Task: estimate the MEAM (force field) result for Fe5Ni (R-3m).
Answer: C$_{44}$ 23.05 GPa

Task: estimate the DFT-LDA result for a neutral vacant Mg site (Va$_{Mg}$) (site 1 of 2) in Mg4 O5 Zn1 (R$\bar{3}$m, rhombohedral) (40-atom cell, chemical potentials of the pure elements) (remark: doubtful: it includes the strain energy of another functional's geometry).
Answer: energy of formation 8.59 eV

As measured, Si3N4 (amorphous) has a band gap of 5.0 eV (stoichiometric).
Q: What does hybrid DFT (HSE06) give for willemite-II Si$_3$N$_4$?
A: The computed largest E$_g$ near the Fermi energy is 5.418 eV and the computed ε(lowest unoccupied) − ε(highest occupied) is 5.418 eV.

Q: What does DFT (PBE) give for Hf1 N2 Zr1 (P$\bar{6}$m2, hexagonal) (remark: without LO-TO splitting)?
A: The highest optical phonon frequency at Γ is 630 cm⁻¹.

Task: estimate the DFT (PBEsol) result for a neutral vacant S site (Va$_{S}$) (site 1 of 3) in Al1 H3 S3 (P2$_1$2$_1$2$_1$, orthorhombic) (28-atom cell, chemical potentials of the pure elements) (remark: doubtful: it includes the strain energy of another functional's geometry).
Answer: energy of formation 1.78 eV

Experimentally, Pb1 Se1 (Fm-3m) has an electron affinity of 4.2 eV.
Task: estimate the rev-vdW-DF2 result for a 2D form of Pb1 Se1 (Cmcm, orthorhombic) (4 layers thick).
Answer: E$_{vac}$ − E$_{CBM}$ 3.74 eV

Q: What does PBE+D3(BJ) give for the (110) surface of chalcopyrite AgGaS2 (I-42d) (6.1 Å film) (remark: doubtful: it includes the strain energy of another functional's geometry)?
A: The surface energy is 0.57 J/m².

Q: What does DFT (PBEsol) give for LiCaP (P-62m)?
A: The computed electronic band gap is 1.28 eV.